Within PBE, PdCoFe2 [P4/mmm] is found to have a net spin moment of 1.89 Bohr magnetons per atom. Within PET-OMAD-S (machine-learned potential), Ga2In3N3As2 [Imm2] (remark: without LO-TO splitting) is found to have a top zone-centre optical mode of 520 cm^-1. Ni7PtCo2Fe2 [Pmm2] was studied in EAM (force field), where its mean atomic volume equals 11.2 Å3/atom. cristobalite-type BPO4 was studied in r²SCAN, where its lowest optical-branch frequency at the BZ center (negative for an imaginary mode) equals 237.3 cm^-1. Within PBE, ZnKP [P6_3/mmc] (biaxially strained by +2% in the (0001) plane, cell otherwise fixed) is found to have a calculated band gap E_g of 0.77 eV. Within r²SCAN, TaWSi2 [Pmc2_1] is found to have a volumetric mass density of 11.89 g cm⁻³, a mean NN distance of 2.508 Å, a cell length a of 4.094 Å, a cell parameter along the b axis of 4.799 Å, a c of 5.985 Å and an average Ta-site bond length (7 nearest neighbors) of 2.606 Å. Within PBEsol, K4HBr3 [P4/mmm] is found to have an isotropic shear modulus μ (Hill approximation) of 8.38 GPa, a VRH-averaged elastic modulus E of 21.21 GPa, a second-order elastic constant C11 of 25.59 GPa, a second-order elastic constant C12 of 14.82 GPa and a second-order elastic constant C13 of 4.75 GPa. Within PBE, CoPtAl2 [P4/mmm] is found to have an electronic density of states near the Fermi level (within about 0.2 eV) of 0.320 states/eV per atom, an average Fermi velocity of 6.371 10⁵ m/s, an electron spin polarization in an energy window around E_F of 21.99 %, an isotropic shear modulus μ (Hill approximation) of 66.03 GPa, a VRH-averaged elastic modulus E of 176.4 GPa and a second-order elastic constant C11 of 213.6 GPa.